Simulation summary

DFT-PBEsol run on tetragonal B4C4CaTi [P4/m] finished: DOS within ~0.2 eV of EF = 0.133 states/eV per atom
DFT-PBEsol run on epsilon-FeSi-type nickel monosilicide, ε_[001] = +1.2%, uniaxial finished: DOS within ~0.2 eV of EF = 0.327 states/eV per atom, E(ε) − E(0) = 0.642 meV per atom, applied uniaxial stress (σ > 0 for tension) = 1.249 GPa
DFT-PBEsol run on tetragonal AlCo2Ta [P4/mmm] finished: DOS within ~0.2 eV of EF = 0.812 states/eV per atom, average vF = 2.790 10⁵ m/s, spin polarization near EF = 3.21 %, Voigt–Reuss–Hill shear modulus = 66.05 GPa, modulus of elasticity (Hill average) = 178.3 GPa, elastic modulus C11 = 328.1 GPa
BLYP run on trigonal CuNiSn3 [P3m1] finished: DOS within ~0.2 eV of EF = 0.534 states/eV per atom
DFT (r2SCAN) run on cubic Hg3Mg [Pm-3m] finished: DOS within ~0.2 eV of EF = 0.338 states/eV per atom, average vF = 11.66 10⁵ m/s
r²SCAN+SOC run on cubic AuInLi2 [F-43m], 5 GPa finished: DOS within ~0.2 eV of EF = 0.274 states/eV per atom, average vF = 11.15 10⁵ m/s
vdW-DF-cx run on monoclinic Mo2W3 [C2/m] finished: DOS within ~0.2 eV of EF = 0.535 states/eV per atom
AM05 run on rhombohedral Fe4Ni2Pt [R-3m] finished: DOS within ~0.2 eV of EF = 1.188 states/eV per atom, spin polarization near EF = -74.83 %, maximum local spin moment = 2.813 μ_B
revPBE run on tetragonal Cd2SSe [P4/mmm], input geometry: Pmm2, No. 25 (remark: doubtful) finished: DOS within ~0.2 eV of EF = 0.084 states/eV per atom
DFT (LDA) run on tetragonal AgAuSn [I4/mmm], ε_[110] = +3%, uniaxial finished: DOS within ~0.2 eV of EF = 0.348 states/eV per atom
rev-vdW-DF2 run on monoclinic Se4SnW [P2/m], 3 GPa finished: DOS within ~0.2 eV of EF = 0.397 states/eV per atom
DFT-PBEsol run on hexagonal WC [P-6m2] finished: DOS within ~0.2 eV of EF = 0.145 states/eV per atom